Simulation summary

HISS run on Cs2PbSbH (P21/m), (010) surface, 13.9 Å film finished: computed Eg = 0.19 eV
r²SCAN run on BaZnCl4(001) slab (Pbcn), 3.4 Å film finished: ionisation energy = 7.59 eV
LDA run on Ti4ZnN2 (Cmcm), neutral point defect V_N, 42-atom cell, from the pure elements (remark: doubtful: it includes the strain energy of another functional's geometry) finished: formation energy = 5.28 eV
r²SCAN run on β-MoGe2, point defect Ta_Ge, 1 in 18 finished: substitution energy = 1.13 eV
MS1 run on Sn2HgS3 (I4/mmm), neutral point defect V_Hg, 30-atom cell, from the pure elements (remark: doubtful: it includes the strain energy of another functional's geometry) finished: formation energy = -0.45 eV
r²SCAN run on AgAuSn (F-43m), (110) surface, 6.8 Å film finished: vacuum work function = 4.45 eV
r²SCAN run on Zr2ZnN (R-3m), (11-20) surface, 8.1 Å film finished: surface energy = 1.93 J m-2
r²SCAN run on SrRuNiSi2 (I-4m2) finished: unit-cell parameter a = 4.017 Å, lattice constant c = 10.83 Å
PBEsol run on HgZnSeTe(100) slab (Pmn2_1), 4.3 Å film finished: ionisation energy = 5.41 eV
r²SCAN+SOC run on TaRh2(101) slab (I4_1/amd), 7.6 Å film finished: surface energy = 2.90 J m-2
r²SCAN run on Sn2Si7C3 (Cm) finished: ρ = 3.938 g/cm3, mean distance to the closest neighbouring atom = 2.068 Å, unit-cell parameter a = 13.62 Å, unit-cell parameter b = 3.524 Å, lattice constant c = 8.519 Å, β (conventional cell) = 104.2 °
MVS run on V3RuCN (C2) (remark: doubtful: the average over energy may be far from the value at the Fermi level itself, and can even change the other way) finished: density of states within about 0.4 eV of the Fermi energy = 0.650 states/eV per atom
r²SCAN+SOC run on Pt7Ag (Fm-3m), neutral point defect Ag_Pt (next to 12 Pt), 32-atom cell, Pt-rich finished: formation energy = 0.32 eV
HSE06 run on Sc4AgAl3 (Pmmm), neutral point defect Al_Sc (next to 4 Ag and 4 Al), 32-atom cell finished: density of states within about 0.4 eV of the Fermi energy = 0.453 states/eV per atom
PBEsol+D3(BJ) run on UIrSi3(100) slab (I4mm), 4.1 Å film finished: total magnetic moment per atom = 0.39 μ_B/atom
EAM (force field) run on W5Mo(101) slab (P4/mmm), 12.0 Å film finished: surface energy = 2.98 J m-2